DFT results

- TaRuP in P-62m: r2SCAN meta-GGA net spin moment (with spin-orbit coupling) 0.22 μB per formula unit
- AgIr5S8 in F-43m, No. 216: r2SCAN meta-GGA net spin moment (with spin-orbit coupling) 1.83 μB per formula unit
- Hf2PdCu3 in P4mm, No. 99: r2SCAN meta-GGA net spin moment (with spin-orbit coupling) 0.13 μB per formula unit
- Ba4CaPu3O12 in C2/m, No. 12: r2SCAN+U net spin moment (with spin-orbit coupling) 3.85 μB per formula unit
- Ni13Ir3 in Amm2: r2SCAN meta-GGA net spin moment (with spin-orbit coupling) 11.20 μB per formula unit
- Bi11Co2O20 in P1, No. 1: r2SCAN+U net spin moment (with spin-orbit coupling) 1.00 μB per formula unit
- Rb2Pu2O7 in Imma, No. 74: r2SCAN+U net spin moment (with spin-orbit coupling) 3.80 μB per formula unit
- Sr6AlSb2 in P-62m, No. 189: r2SCAN+rVV10 net spin moment (with spin-orbit coupling) 0.98 μB per formula unit
- TaNiRuZn in F-43m, No. 216: r2SCAN meta-GGA net spin moment (with spin-orbit coupling) 0.05 μB per formula unit
- Sc4Pb2N in I4/mmm, No. 139: r2SCAN meta-GGA net spin moment (with spin-orbit coupling) 0.55 μB per formula unit
- Ba4PdPt in C2/c, No. 15: r2SCAN+rVV10 net spin moment (with spin-orbit coupling) 0.42 μB per formula unit
- TaNi6Zn in P4/mmm, No. 123: r2SCAN meta-GGA net spin moment (with spin-orbit coupling) 0.55 μB per formula unit
- Sc4CoBi in C2/c, No. 15: r2SCAN meta-GGA net spin moment (with spin-orbit coupling) 0.21 μB per formula unit
- Ba6Sb3O in Cmc21, No. 36: r2SCAN+rVV10 net spin moment (with spin-orbit coupling) 0.92 μB per formula unit
- Sr6IrZn2 in P21/c, No. 14: r2SCAN meta-GGA net spin moment (with spin-orbit coupling) 0.15 μB per formula unit
- Y5Ru2Sn in I4/mcm: r2SCAN meta-GGA net spin moment (with spin-orbit coupling) 0.65 μB per formula unit